r2SCAN with spin–orbit coupling predicts that ordered CoGa0.5Al0.5 (space group Fm-3m) has a magnetocrystalline anisotropy K of 0.17 MJ/m³ and a MCA energy of 0.024 meV per magnetic atom.
r2SCAN with spin–orbit coupling gives MnCsSe2 (space group C2/c) a magnetocrystalline anisotropy K of 0.26 MJ/m³ and a MCA energy of 0.21 meV per magnetic atom.
r2SCAN with spin–orbit coupling predicts that FeIr3 (space group I4/mmm) has a magnetocrystalline anisotropy K of -11.9 MJ/m³.
r2SCAN with spin–orbit coupling gives In2Ni15La2 (space group R-3m) a magnetocrystalline anisotropy K of 0.017 MJ/m³ and a MCA energy of 0.0019 meV per magnetic atom.